Calculations on cyclo[C(C(CH)(CH3))CCHC(CH3)(O)CHCH]* + O* → cyclo[C(C(C)(CH3))CCHC(CH3)(O)CHCH]* + OH* on Ru(10-11) with optB88-vdW//rev-vdW-DF2 (remark: the same calculation in rev-vdW-DF2 missed its lab check) yield an activation energy relative to the separately adsorbed reactants of 1.83 eV.